Calculated properties

[r²SCAN] TmNi6Si4 (P-6m2): volumetric mass density = 7.78 g cm⁻³, energy relative to competing phases = -4 meV per atom, electronic density of states at the Fermi level N(E_F) = 0.48 per eV per atom
[r²SCAN] FeCo2Sn3 (Pmma): volumetric mass density = 8.37 g cm⁻³, energy relative to competing phases = 141 meV per atom, cohesive energy per atom = 3.92 eV/atom, electronic density of states at the Fermi level N(E_F) = 0.53 per eV per atom
[r²SCAN] CuMg2AlSe4 (copper magnesium aluminum selenide) (I-4, no. 82): volumetric mass density = 3.95 g cm⁻³, cohesive energy per atom = 3.73 eV/atom
[r²SCAN] YPdAl intermetallic (Pnma, no. 62): volumetric mass density = 6.21 g cm⁻³, energy relative to competing phases = -47 meV per atom, cohesive energy per atom = 4.85 eV/atom, electronic density of states at the Fermi level N(E_F) = 0.44 per eV per atom
[r²SCAN] Bi3SbO7 (P-1, no. 2): volumetric mass density = 8.65 g cm⁻³, energy relative to competing phases = -13 meV per atom, cohesive energy per atom = 4.09 eV/atom
[r²SCAN] Sr2GaNbO6 (strontium gallium niobium oxide) (I4/m, no. 87): volumetric mass density = 5.87 g cm⁻³, energy relative to competing phases = -28 meV per atom, cohesive energy per atom = 5.97 eV/atom
[r²SCAN] Mg2Pd5Sb (magnesium palladium antimonide) (Pbam, no. 55): volumetric mass density = 9.15 g cm⁻³, energy relative to competing phases = -56 meV per atom, cohesive energy per atom = 3.95 eV/atom, electronic density of states at the Fermi level N(E_F) = 0.39 per eV per atom
[r²SCAN+U] CaGaTi(PO4)3 (R3c): volumetric mass density = 3.24 g cm⁻³, energy relative to competing phases = 1 meV per atom
[r²SCAN] PrAu2In4 intermetallic (Pnma, no. 62): volumetric mass density = 10.16 g cm⁻³, energy relative to competing phases = 8 meV per atom, electronic density of states at the Fermi level N(E_F) = 0.28 per eV per atom
[r²SCAN] ErPtGe (erbium platinum germanide) (Pnma, no. 62): volumetric mass density = 12.76 g cm⁻³, energy relative to competing phases = -120 meV per atom, electronic density of states at the Fermi level N(E_F) = 0.37 per eV per atom
[r²SCAN] GaAlTe3 (gallium aluminum telluride) (Cc, no. 9): volumetric mass density = 4.90 g cm⁻³, energy relative to competing phases = 12 meV per atom, cohesive energy per atom = 3.12 eV/atom
[r²SCAN] CaAgSn intermetallic (P-6m2, no. 187): volumetric mass density = 6.01 g cm⁻³, energy relative to competing phases = -39 meV per atom, cohesive energy per atom = 3.30 eV/atom, electronic density of states at the Fermi level N(E_F) = 0.23 per eV per atom
[r²SCAN] Rb2CuTaSe4 (rubidium copper tantalum selenide) (Fddd, no. 70): volumetric mass density = 4.81 g cm⁻³, energy relative to competing phases = -11 meV per atom, cohesive energy per atom = 4.07 eV/atom
[r²SCAN+rVV10] tellurium(IV) oxide (P2_12_12_1, no. 19): volumetric mass density = 5.83 g cm⁻³, energy relative to competing phases = -59 meV per atom, cohesive energy per atom = 3.85 eV/atom; vs experiment: TeO2 (P41212): cohesive energy = 241.8 kcal/mol; TeO2 (α (paratellurite), P41212): density = 6 g/cm³ (single crystal)
[r²SCAN] CaPt3Ge (calcium platinum germanide) (P4mm, no. 99): volumetric mass density = 12.53 g cm⁻³, energy relative to competing phases = -17 meV per atom, cohesive energy per atom = 5.44 eV/atom, electronic density of states at the Fermi level N(E_F) = 0.23 per eV per atom
[r²SCAN] YScO3 (P63cm): volumetric mass density = 4.52 g cm⁻³, energy relative to competing phases = 24 meV per atom, cohesive energy per atom = 7.18 eV/atom; vs experiment: YScO3 (perovskite, Pnma): density = 4.931 g/cm³ (from unit-cell volume)
[r²SCAN+rVV10] Sc4Bi3Se (R-3m): volumetric mass density = 7.34 g cm⁻³, energy relative to competing phases = 31 meV per atom, cohesive energy per atom = 4.46 eV/atom, electronic density of states at the Fermi level N(E_F) = 0.28 per eV per atom
[r²SCAN+rVV10] SrMg5Sb4 (P-3m1): volumetric mass density = 4.14 g cm⁻³, energy relative to competing phases = 8 meV per atom, cohesive energy per atom = 2.92 eV/atom
[r²SCAN] Zn3BeSe4 (zinc beryllium selenide) (P-43m, no. 215): volumetric mass density = 5.09 g cm⁻³, energy relative to competing phases = 17 meV per atom, cohesive energy per atom = 3.15 eV/atom
[r²SCAN] InGaN2 (indium gallium nitride) (I-42d, no. 122): volumetric mass density = 6.62 g cm⁻³, energy relative to competing phases = 33 meV per atom, cohesive energy per atom = 4.05 eV/atom
[r²SCAN] KAuSe (potassium gold selenide) (Cmcm, no. 63): volumetric mass density = 5.81 g cm⁻³, energy relative to competing phases = -20 meV per atom, cohesive energy per atom = 3.12 eV/atom
[r²SCAN+rVV10] PtSeS (P3m1, no. 156): volumetric mass density = 8.55 g cm⁻³, energy relative to competing phases = 11 meV per atom, cohesive energy per atom = 4.40 eV/atom
[optB86b-vdW] SrMg2Pd (Cmcm): volumetric mass density = 4.06 g cm⁻³, energy relative to competing phases = -15 meV per atom, electronic density of states at the Fermi level N(E_F) = 0.58 per eV per atom
[r²SCAN] Zr6RuO (zirconium ruthenium oxide) (R-3, no. 148): volumetric mass density = 6.80 g cm⁻³, energy relative to competing phases = 258 meV per atom, cohesive energy per atom = 6.10 eV/atom, electronic density of states at the Fermi level N(E_F) = 1.06 per eV per atom
[r²SCAN+rVV10] Mg2RhGe (magnesium rhodium germanide) (P6_3/mmc, no. 194): volumetric mass density = 5.43 g cm⁻³, energy relative to competing phases = -6 meV per atom, cohesive energy per atom = 3.89 eV/atom, electronic density of states at the Fermi level N(E_F) = 0.25 per eV per atom
[r²SCAN+rVV10] La3ScO (lanthanum scandium oxide) (Pm-3m, no. 221): volumetric mass density = 5.97 g cm⁻³, energy relative to competing phases = 55 meV per atom, cohesive energy per atom = 5.20 eV/atom, electronic density of states at the Fermi level N(E_F) = 0.81 per eV per atom
[rev-vdW-DF2] Li2BaMg2Si2 (lithium barium magnesium silicide) (R-3m, no. 166): volumetric mass density = 2.73 g cm⁻³, energy relative to competing phases = -1 meV per atom, electronic density of states at the Fermi level N(E_F) = 0.12 per eV per atom
[r²SCAN] ZnSc3N2 (zinc scandium nitride) (P6_3/mmc, no. 194): volumetric mass density = 4.42 g cm⁻³, energy relative to competing phases = 97 meV per atom, cohesive energy per atom = 5.35 eV/atom, electronic density of states at the Fermi level N(E_F) = 0.50 per eV per atom
[r²SCAN+rVV10] MgSbF5 (P2_1/c, no. 14): volumetric mass density = 4.27 g cm⁻³, energy relative to competing phases = 38 meV per atom, cohesive energy per atom = 4.35 eV/atom
[r²SCAN] RbK2TbV2O8 (P-3m1): volumetric mass density = 3.92 g cm⁻³, energy relative to competing phases = -3 meV per atom
[r²SCAN+rVV10] Ti4MoC4N (R-3m, no. 166): volumetric mass density = 5.82 g cm⁻³, energy relative to competing phases = 58 meV per atom, cohesive energy per atom = 7.17 eV/atom, electronic density of states at the Fermi level N(E_F) = 0.33 per eV per atom
[r²SCAN] Ti3ZnN (titanium zinc nitride) (P4/mbm, no. 127): volumetric mass density = 5.43 g cm⁻³, cohesive energy per atom = 5.05 eV/atom, electronic density of states at the Fermi level N(E_F) = 0.649 per eV per atom